ScTaO4 (P-4m2) by LDA → calculated energy band gap 2.49 eV